With r²SCAN, we obtain for D019 Fe$_3$Ga (space group P6$_3$/mmc, hexagonal) a theoretical density of 8.07 g/cm3, a decomposition energy (negative if stable) of 38 meV per atom, a cohesive energy (E$_{coh}$) of 4.30 eV atom⁻¹ and a DOS at E$_F$ of 0.49 per eV per atom. With r²SCAN, we obtain for CuZn$_2$GaTe$_4$ (space group I-42m, tetragonal) a formation energy per atom of -0.45 eV atom⁻¹. With revTPSS, we obtain for AuGa (space group Pnma, orthorhombic) a formation energy per atom of -0.22 eV atom⁻¹. Calculations on the (010) surface of RaSiN2 (space group Cmce) with r²SCAN yield a surface energy σ of 0.45 J m⁻². Calculations on the (201) face of Au$_6$Ga$_5$ (space group Cm, monoclinic) with r²SCAN yield a surface energy σ of 0.58 J m⁻². Calculations on AgGaTe2 (space group I-42d) with r²SCAN+rVV10 yield an energy of the α-NaFeO$_2$-type polymorph relative to this structure of 142 meV per atom. Calculations on Y$_2$NpS$_3$ (space group P-3m1, trigonal) with r²SCAN yield a maximum local magnetic moment of 3.70 μ_B, a saturation magnetic polarisation J$_s$ of 0.00 T, an abs((N_↑ − N_↓)/(N_↑ + N_↓)) at E$_F$ of 0.00 % and a min(E$_{non}$-FM) − E$_{FM}$ of -16 meV per magnetic atom. With r²SCAN, we obtain for the (211) surface of K2HgGeSe4 (space group I-42m) a surface energy σ of 0.31 J m⁻². With r²SCAN+DMFT at 600 K, we obtain for MnNbF$_6$ (space group Fm-3m, cubic) a share of the density of states projected onto magnetic ions at the poorer gap edge in dynamical mean-field theory (0 if there is no gap or a wide band sets it) of 85 %. With AFQMC on cohesion (with the RPA's size correction), we obtain for Rb$_2$CdGeTe$_4$ (space group I-42m, tetragonal) an AFQMC cohesive energy of 2.745 eV atom⁻¹ and a relative correlation contribution to the cohesive energy of 47 %. Calculations on the (111) face of Mn$_5$Co$_3$ (space group Cmmm, orthorhombic) with r²SCAN yield a WF of 3.90 eV. Calculations on Hf$_2$Zr$_2$O (space group P-3, trigonal) with r²SCAN yield a net magnetization of 0.00 μ_B/atom. Calculations on TiVTc2 (space group Fm-3m) with r²SCAN yield a shear modulus of 100 GPa and a modulus of elasticity of 264 GPa. With r²SCAN, we obtain for Fe$_4$Pt (space group R-3m, rhombohedral) a computed energy gap of 0.00 eV. With r²SCAN+DMFT at 600 K, paramagnetic, we obtain for BaNi$_4$O$_8$ (space group R-3m, rhombohedral) a largest unscreened (instantaneous) local moment along one axis within DMFT of 1.83 μ_B and a largest long-lived local moment of the paramagnet along a single axis from dynamical mean-field theory of 1.76 μ_B. With r²SCAN, we obtain for the (211) surface of Li2SrSiTe4 (space group I-42m) a surface energy σ of 0.36 J m⁻². With r²SCAN, we obtain for the (010) face of CaMgO$_2$ (space group Pmmn, orthorhombic) a surface energy σ of 0.77 J m⁻². With PBEsol+DMFT at 600 K with a fixed double counting, we obtain for Sc$_3$Ni$_6$Ge$_2$ (space group Im-3m, cubic) a share of the density of states projected onto magnetic ions at the poorer gap edge in dynamical mean-field theory (0 if there is no gap or a wide band sets it) of 0.00 %. With r²SCAN, we obtain for the (111) face of Si(CN$_2$)$_2$ (space group Pn-3m, cubic) a surface energy σ of 0.93 J m⁻². Calculations on Cu$_3$PSe$_3$S (space group Cm, monoclinic) with HSE06 yield a computed lowest direct bandgap of 1.51 eV, a theoretical density of 5.10 g/cm3 and a decomposition energy (negative if stable) of 15 meV per atom. Calculations on the (112) face of BaCaPb (space group Pnma, orthorhombic) with r²SCAN yield a surface energy σ of 0.62 J m⁻². With r²SCAN, we obtain for the (100) face of GaAl$_4$Sb$_5$ (space group Imm2, orthorhombic) a surface energy σ of 0.64 J m⁻². Calculations on NiSnSb2 (space group Immm) with r²SCAN yield a theoretical density of 7.31 g/cm3, a decomposition energy (negative if stable) of 40 meV per atom, a cohesive energy (E$_{coh}$) of 3.33 eV atom⁻¹ and a DOS at E$_F$ of 0.37 per eV per atom. Calculations on AgTa$_2$F$_{12}$ (space group P-1, triclinic) with r²SCAN+rVV10 (remark: the magnetic order is undecided) yield a maximum local magnetic moment of 0.62 μ_B and a saturation magnetic polarisation J$_s$ of 0.06 T.